Simulation summary

r²SCAN+rVV10 gives the (01-18) Sn3Se4 surface (R-3m, no. 166) (terminated by a half-occupied layer of SnSe2 over Se) an outward relaxation of surface Sn atoms relative to the slab center of 0.06 Å.